Computed values

Compound  Case  Method  Remark  Log10 of an upper bound on the high-pressure rate constant in s⁻¹ (200 °C)  Log10 of an upper bound on the high-pressure rate constant in s⁻¹ (300 °C)  Log10 of an upper bound on the high-pressure rate constant in s⁻¹ (400 °C)
gas-phase reaction ZnCl(OSiH3) → ZnCl + OSiH3  -  a collision-limit estimate on r2SCAN-D4//PBE0-D3(BJ)  not checked against measurements  -26.9  -19.1  -13.6
gas-phase reaction Ni(acac)2 → Ni(acac) + acac  acac: acetylacetonato  a collision-limit estimate on ωB97M(2)//PBE0-D3(BJ)  not checked against measurements; a ground state's spin is unsure  -19.4  -12.2  -7.1
gas-phase reaction SnH3Cl → SnH3 + Cl  -  a collision-limit estimate on r2SCAN-D4//PBE0-D3(BJ)  not checked against measurements  -25.7  -18.3  -13.2
gas-phase reaction TaCl3(OiPr)2 → TaCl2(OiPr)2 + Cl  -  a collision-limit estimate on r2SCAN-D4//PBE0-D3(BJ)  not checked against measurements  -28.1  -20.1  -14.5